Computed values

DFT-r2SCAN predicts that O$_6$RuScSr (#149) has a magnitude of e²qQ/h at the Sc site of 5.68 MHz, a frequency of the uppermost Sc NQR line of 1.22 MHz, an electric field gradient V$_{zz}$ at Ru of -0.44 ×10²¹ V/m², an electric field gradient asymmetry η at the ruthenium nucleus of 0.00, a magnitude of e²qQ/h at the Ru site of 4.92 MHz and a frequency of the uppermost Ru NQR line of 1.48 MHz.
r2SCAN+rVV10 gives As$_4$EuNa$_5$Ta (#9) an energy above the convex hull of 0.0 meV/atom, an E$_{coh}$ of 3.37 eV per atom, a ρ of 4.35 g/cm3 and a formation enthalpy with spin-orbit coupling of -0.763 eV per atom.
DFT-r2SCAN predicts that BaLa2F8 (C2/m) has a computed E$_g$ of 7.10 eV.
r2SCAN+rVV10 predicts that Na3Sm2SbTe6 (No. 12) has an electron effective mass m$_e$* at 4° from the (001) normal of 0.69 m₀, an effective electron mass at 4° to the a direction of 1.0 m₀ and an effective electron mass in the b direction of 1.6 m₀.
r2SCAN+rVV10 predicts that C7H8MnO7 (P3221) has a highest spin moment in any atom-centred sphere of 4.09 μ_B.
r2SCAN+U shifted to the HSE06 gap predicts that FeIn$_2$O$_6$Ti (#1) has a refractive index at 39° from [001] at a wavelength of 589 nm of 2.24, a n(589 nm) at 34° from the a axis of 2.34 and a refractive index at 52° from [001] at a wavelength of 589 nm of 2.35.
DFT-r2SCAN gives AlCsO$_8$Si$_3$ (#2) a valence-band separation E$_{v1}$ − E$_{v2}$ of 0.09 eV.
DFT-r2SCAN predicts that Ba4SrGa5Sn (P-6m2) has a bare intraband plasma frequency ħω_p of 2.49 eV, a minimum principal-axis bare plasma energy ħω_p,min of 1.86 eV, a lowest plasmon energy of 10.39 eV, a total solar absorptance of an opaque surface of 49 %, a visible light transmittance of a 10 nm film of 24 % and a spectral extent of optical hyperbolicity of 0.00 eV.
r2SCAN+rVV10 predicts that C$_{14}$H$_9$IN$_4$O$_2$ (#2) has a C 2p orbital occupancy per atom of 2.8, a normalized first moment of the occupied C 2p projected density of states about the VBM of -4.95 eV, a H 1s orbital occupancy per atom of 0.7, a normalized first moment of the occupied H 1s projected density of states about the VBM of -6.12 eV, an O 2p orbital occupancy per atom of 4.3 and a normalized first moment of the occupied O 2p projected density of states about the VBM of -3.96 eV.
r2SCAN+rVV10 gives Bi$_3$Te$_8$Tl$_3$Zr (#166) an electric field gradient V$_{zz}$ at Tl of -5.49 ×10²¹ V/m², an electric field gradient asymmetry η at the thallium nucleus of 0.52, an electric field gradient V$_{zz}$ at Bi of 7.79 ×10²¹ V/m², an electric field gradient asymmetry η at the bismuth nucleus of 0.77, a magnitude of e²qQ/h at the Bi site of 79.5 MHz and a frequency of the uppermost Bi NQR line of 12.6 MHz.
DFT-r2SCAN gives CaGa$_2$N$_4$Si (#121) a ΔE$_f$ of -0.93 eV per atom.
DFT-r2SCAN gives FeGaZr$_4$ (#124) a magnetic moment at the Zr site of -0.15 μ_B and a magnetic moment at the Fe site of 2.29 μ_B.